Calculated properties

Q: What does rev-vdW-DF2//r2SCAN+rVV10 give for the reaction [C6H6N]* + Hf(OtBu)4 → OtBu* + [C6H6N]Hf(OtBu)3 (Hf(OtBu)4 = tetrakis(tert-butoxo)hafnium) at a full inhibitor layer of aniline (bound by aniline → C6H6N* + ½ H2; 5.4 per nm²), less one molecule per cell, on bare Cu(111) surface (cell footprint 1.48 nm²) (remark: not checked against measurements; a higher saddle may lie on the way; a surface atom is drawn up, over an unknown barrier; an inhibitor lifts off the surface, over an unknown barrier; an unconfirmed saddle)?
A: The transition-state energy relative to the separated reactants is 2.01 eV and the activation barrier relative to the adsorbed state is 2.74 eV.

Q: What does scalar-relativistic r2SCAN give for a free pair of neutral magnesium and silver atoms (lowest-lying state found, central collision (b = 0), energy in the centre-of-mass frame) (remark: not checked against measurements)?
A: The distance of closest approach at 1000 eV is 0.514 angstrom and the distance of closest approach at 3000 eV is 0.3438 angstrom.

Task: estimate the r2SCAN result for a Mo atom (bonded to 14 Mo at 2.67 to 3.19 Å; 4.4 Å into the electrode from the electrode's outer plane) in a stack of monoclinic HfO2(010) between Mo(110) electrodes (remark: one small model of the interface).
Answer: Bader partial charge q of molybdenum (ground state) 0.00 e

Task: estimate the RPBE//rev-vdW-DF2 result for adsorbed SiI₂OCH(CH₂N(CH₃)₂)(CH₃) on δ-Ni₂Si(100) (Ni termination, lattice parameters b < a < c) (remark: the same calculation in rev-vdW-DF2 missed its lab check).
Answer: formation energy (against CH4(g), NH3(g), H2O(g), SiH4(g), HI(g) and H2(g)) 2.46 eV